First-principles data

At the PBE+D3 level, PbRbI2Br in No. 123 (at 2 GPa) shows a cell volume per atom of 43.6 Å^3/atom.
According to PBEsol, ZrCo2SrO6 in No. 123 (at 12 GPa) has a cell volume per atom of 9.5 Å^3/atom.
At the PBEsol level, Ga2NAs in No. 156 (-2.4% biaxial strain in the (0001) plane) shows a cell volume per atom of 16.0 Å^3/atom.
At the MACE-MPA-0 (machine-learned potential) level, YSc2InN4 in P4mm shows a cell volume per atom of 12.8 Å^3/atom.